Task: estimate the PBE result for CuHf2Br (#129).
Answer: net magnetization 0.00 μ_B/atom

Q: What does PBE0 give for BeCO3 (#91)?
A: The net magnetization is 0.00 μ_B/atom.

Q: What does r2SCAN give for ordered Mg0.8Zn0.2Zr (#123)?
A: The formation energy is -0.07 eV per atom.

Task: estimate the HSE06 result for BiLaOSe2 (#129).
Answer: computed energy band gap 1.02 eV

Task: estimate the r²SCAN+rVV10 result for KNbCl6 (F-43m).
Answer: calculated density 2.46 g/cm³ and E_coh per atom 3.72 eV per atom

Q: What does r2SCAN give for Os2Re5B4 (#166)?
A: The E_coh per atom is 7.37 eV per atom and the Fermi-level density of states is 0.447 per eV per atom.

Task: estimate the PBE result for AuEu2As (#225).
Answer: maximum local magnetic moment 6.82 μB, saturation magnetization 1.58 T, absolute value of the spin polarization at EF 83 % and energy gain of the FM state over the most stable alternative spin configuration 22 meV per magnetic atom

Task: estimate the r2SCAN result for Pd3NaH6 (#65).
Answer: volume per atom 8.8 Å3/atom